DFT results

Within PBE, ScYF$_{6}$ (Fm$\bar{3}$m, no. 225) (remark: doubtful: it includes the strain energy of another functional's geometry) is found to have an alloy formation enthalpy from the Pm$\bar{3}$m parent compounds ScF$_{3}$ and YF$_{3}$ of -2.535 meV/atom.